Simulation summary

formula & space group & case & functional & remark & result \\
\hline
CoNiAgCu & Pmm2 & +0.5% uniaxial strain along [001] & PBEsol+DMFT & - & largest lasting moment of a d shell in the paramagnet 1.377 μB; largest instantaneous moment of a d shell 1.758 μB; mass enhancement of the quasiparticles 4.186 \\
FeCo2 & Cmmm & - & PBEsol+DMFT & not the ground state & largest lasting moment of a d shell in the paramagnet 1.138 μB; largest instantaneous moment of a d shell 2.118 μB; mass enhancement of the quasiparticles 2.131 \\
Sc$_5$Co$_4$Pb & P4/mmm & - & PBEsol+DMFT & - & largest lasting moment of a d shell in the paramagnet 0.230 μB; largest instantaneous moment of a d shell 1.419 μB; mass enhancement of the quasiparticles 1.328 \\
Mg3CrO6 & R3 & - & PBEsol+DMFT & - & largest lasting moment of a d shell in the paramagnet 0.018 μB; largest instantaneous moment of a d shell 1.710 μB \\
C6H16I2N2Pd & C2/c & at 4 GPa & PBEsol+DMFT & - & largest lasting moment of a d shell in the paramagnet 0.000 μB; largest instantaneous moment of a d shell 0.802 μB \\
Mn$_6$Al$_2$O & P$\bar{3}$m1 & - & PBEsol+DMFT & - & largest lasting moment of a d shell in the paramagnet 3.357 μB; largest instantaneous moment of a d shell 3.562 μB \\
1T-VTe2 & P-3m1 & -3% biaxial strain in the (0001) plane & PBEsol+DMFT & - & largest lasting moment of a d shell in the paramagnet 0.851 μB; largest instantaneous moment of a d shell 2.091 μB; mass enhancement of the quasiparticles 1.811 \\
Ir2CoNiAl4 & P4mm & - & PBEsol+DMFT & - & largest lasting moment of a d shell in the paramagnet 0.353 μB; largest instantaneous moment of a d shell 1.357 μB; mass enhancement of the quasiparticles 1.453 \\
Ti$_3$Se$_2$Te$_4$ & P$\bar{3}$m1 & - & PBEsol+DMFT & - & largest lasting moment of a d shell in the paramagnet 0.140 μB; largest instantaneous moment of a d shell 1.546 μB; mass enhancement of the quasiparticles 1.154 \\
Sr$_3$Ni$_2$O$_5$ & Immm & - & PBEsol+DMFT & - & largest lasting moment of a d shell in the paramagnet 1.788 μB; largest instantaneous moment of a d shell 1.853 μB \\
Nb$_2$RuIrO$_8$ & Imm2 & +1% (001) biaxial strain & PBEsol+DMFT & - & largest lasting moment of a d shell in the paramagnet 0.806 μB; largest instantaneous moment of a d shell 1.430 μB \\
LiVPtHg & F$\bar{4}$3m & - & PBEsol+DMFT & - & largest lasting moment of a d shell in the paramagnet 0.836 μB; largest instantaneous moment of a d shell 2.380 μB \\
CoNi3GeSi3 & R3 & +1.5% biaxial strain in the (0001) plane & PBEsol+DMFT & - & largest lasting moment of a d shell in the paramagnet 0.085 μB; largest instantaneous moment of a d shell 1.331 μB; mass enhancement of the quasiparticles 1.163 \\
Sc4PdPt2Ga & R-3m & -1.5% uniaxial strain along [0001] & PBEsol+DMFT & - & largest lasting moment of a d shell in the paramagnet 0.015 μB; largest instantaneous moment of a d shell 0.740 μB; mass enhancement of the quasiparticles 1.002 \\
Pt$_3$RhCo$_6$ & P3m1 & - & PBEsol+DMFT & - & largest lasting moment of a d shell in the paramagnet 1.362 μB; largest instantaneous moment of a d shell 1.820 μB; mass enhancement of the quasiparticles 2.557 \\
Nb$_2$CrMn$_3$Ir$_6$ & C2/m & - & PBEsol+DMFT & - & largest lasting moment of a d shell in the paramagnet 1.822 μB; largest instantaneous moment of a d shell 2.621 μB; mass enhancement of the quasiparticles 3.141 \\